| formula | system | theory | remark | energy of the crystal that it was cut from relative to the bulk monoclinic (P21/c) phase [meV per cation] |
|---|---|---|---|---|
| a free-standing (101) film of 8 cation layers cut from polar orthorhombic (Pca21) ZrO2 | polar axis c, with 1 × (3 O replaced by 2 N) on each face per 37 Å² cell, faces named by its polarization as cut | PBEsol on r²SCAN+rVV10 geometries | not checked against measurements | 52.3 |